{"formula": "V2TaWGe8", "sg": "P-1", "xc": "LDA", "DOS within ~0.4 eV of EF [states/eV per atom]": 0.371}
{"formula": "Ir-Sn-Pb compound Ir₃Sn₂Pb", "sg": "R32", "xc": "HSE06", "DOS within ~0.4 eV of EF [states/eV per atom]": 0.330}
{"formula": "Ta-Nb compound Ta₂Nb₇", "sg": "C2/m", "xc": "rev-vdW-DF2", "DOS within ~0.4 eV of EF [states/eV per atom]": 1.397}
{"formula": "Ba₂Ga₃Si (barium gallium silicide)", "sg": "P6/mmm", "xc": "HISS", "DOS within ~0.4 eV of EF [states/eV per atom]": 0.342}
{"formula": "1T-Se₂V", "xc": "PBEsol", "DOS within ~0.4 eV of EF [states/eV per atom]": 0.710, "near-EF spin polarization [%]": 21.87, "largest local magnetic moment (spin contribution) [μB]": 0.731}
{"formula": "AgAl₆IrNi₂Pt₂", "sg": "I4mm", "xc": "v2-sregTM", "DOS within ~0.4 eV of EF [states/eV per atom]": 0.337}
{"formula": "AlAs₂B₅Sb₄", "sg": "P3m1", "xc": "PBEsol+D3(BJ)", "DOS within ~0.4 eV of EF [states/eV per atom]": 0.154}
{"formula": "ZrTaSi (zirconium tantalum silicide)", "sg": "P4/nmm", "xc": "GAM", "DOS within ~0.4 eV of EF [states/eV per atom]": 0.441}
{"formula": "Zr3CuAu2Ga3Sn3", "sg": "P-1", "xc": "HSE06", "DOS within ~0.4 eV of EF [states/eV per atom]": 0.314}
{"formula": "MgCdPd3Si", "sg": "R3m", "xc": "revTPSS", "DOS within ~0.4 eV of EF [states/eV per atom]": 0.281}
{"formula": "V-Mo-Ni compound VMo₅Ni₂", "sg": "P4̄m2", "xc": "r2SCAN", "DOS within ~0.4 eV of EF [states/eV per atom]": 1.155, "isotropic shear modulus μ (Hill approximation) [GPa]": 110.2, "Young's modulus E in the Hill approximation [GPa]": 288.9, "largest normal-mode wavenumber at the simulation cell's Brillouin-zone center [cm⁻¹]": 304.2, "excess enthalpy over a mechanical mixture of Pm3̄n V₃Ni and Pm3̄n Mo₃Ni [meV/atom]": 3.126, "ν_VRH": 0.311}
{"formula": "Ba-Mg-Zn-Ga compound BaMgZnGa₂", "sg": "F222", "xc": "PBEsol+D3(BJ)", "DOS within ~0.4 eV of EF [states/eV per atom]": 0.508}
{"formula": "Mg₂GaGe (magnesium gallium germanide)", "sg": "C2", "xc": "AM05", "DOS within ~0.4 eV of EF [states/eV per atom]": 0.234}
{"formula": "Ti-Nb-Al-Ru compound Ti₃Nb₂AlRu₆", "sg": "C2/m", "xc": "r2SCAN", "DOS within ~0.4 eV of EF [states/eV per atom]": 0.417, "largest normal-mode wavenumber at the simulation cell's Brillouin-zone center [cm⁻¹]": 328.4, "excess enthalpy over a mechanical mixture of P4/mmm TiNbRu₂ and P4/mmm TiAlRu₂ [meV/atom]": -70.69}
{"formula": "Mo-Rh-Pt compound MoRh₂Pt", "sg": "Cmmm", "xc": "GAM", "DOS within ~0.4 eV of EF [states/eV per atom]": 1.310}
{"formula": "Ti4Co2AlGa5", "sg": "I4mm", "xc": "r2SCAN", "DOS within ~0.4 eV of EF [states/eV per atom]": 0.615, "near-EF spin polarization [%]": -7.09, "largest normal-mode wavenumber at the simulation cell's Brillouin-zone center [cm⁻¹]": 344.3, "largest local magnetic moment (spin contribution) [μB]": 0.736, "excess enthalpy over a mechanical mixture of P4/mmm Ti₂CoAl₃ and P4/mmm Ti₂CoGa₃ [meV/atom]": -14.14}
{"formula": "Pb₃Se₈Te", "sg": "R3̄m", "xc": "rVV10", "DOS within ~0.4 eV of EF [states/eV per atom]": 0.724}
{"formula": "C₆MoSi₄V", "sg": "P3m1", "xc": "HSE06", "DOS within ~0.4 eV of EF [states/eV per atom]": 0.206, "isotropic shear modulus μ (Hill approximation) [GPa]": 140.0, "Young's modulus E in the Hill approximation [GPa]": 349.2, "elastic stiffness c11 [GPa]": 464.8, "elastic stiffness c12 [GPa]": 137.6, "elastic stiffness c13 [GPa]": 96.54}
{"formula": "HfZr3V4Sn4", "sg": "Amm2", "xc": "PBEsol", "DOS within ~0.4 eV of EF [states/eV per atom]": 0.714, "largest normal-mode wavenumber at the simulation cell's Brillouin-zone center [cm⁻¹]": 279.2}
{"formula": "1T-PdSe₂", "sg": "P3̄m1", "xc": "LDA", "DOS within ~0.4 eV of EF [states/eV per atom]": 0.406}
{"formula": "GeRu₂SiY", "sg": "Fmm2", "xc": "AM05", "DOS within ~0.4 eV of EF [states/eV per atom]": 0.534}
{"formula": "BiIn₆Sb₂SeTe₂", "sg": "C2/m", "xc": "WC", "DOS within ~0.4 eV of EF [states/eV per atom]": 0.400}
{"formula": "Hg₅Pb₃S₆Se₂", "sg": "P3m1", "case": "fixed Cd₃Hg₅S₆Se₂ cell", "xc": "SG4", "DOS within ~0.4 eV of EF [states/eV per atom]": 0.139}
{"formula": "TaTi₂N₃ (tantalum titanium nitride)", "sg": "P6₃mc", "xc": "SCAN", "DOS within ~0.4 eV of EF [states/eV per atom]": 0.473}
{"formula": "bcc V", "xc": "PBEsol", "DOS within ~0.4 eV of EF [states/eV per atom]": 1.637}
{"formula": "4Hb-S₂Ta", "xc": "r²SCAN+D3(BJ)", "DOS within ~0.4 eV of EF [states/eV per atom]": 0.505}
{"formula": "Ca2ZnCdSi2", "sg": "C2/m", "xc": "vdW-DF-C09", "DOS within ~0.4 eV of EF [states/eV per atom]": 0.247}
{"formula": "CN₂Ta₂Ti", "sg": "Ama2", "xc": "PBEsol", "DOS within ~0.4 eV of EF [states/eV per atom]": 0.399, "isotropic shear modulus μ (Hill approximation) [GPa]": 130.4, "Young's modulus E in the Hill approximation [GPa]": 338.7, "ν_VRH": 0.299, "vL (polycrystal) [km s⁻¹]": 6.364, "S-wave velocity of the polycrystalline material [km s⁻¹]": 3.409}
{"formula": "HfTa₂Pt₂S₁₀ (hafnium tantalum platinum sulfide)", "sg": "C2/m", "xc": "TM", "DOS within ~0.4 eV of EF [states/eV per atom]": 0.296}
{"formula": "GeSiY₂", "sg": "Amm2", "xc": "WC", "DOS within ~0.4 eV of EF [states/eV per atom]": 0.532}
{"formula": "SeSn₂Te₂", "sg": "C2/m", "xc": "vdW-DF2", "DOS within ~0.4 eV of EF [states/eV per atom]": 0.670}
{"formula": "Y3AuZn2", "sg": "P-3m1", "xc": "HSE06", "DOS within ~0.4 eV of EF [states/eV per atom]": 0.558}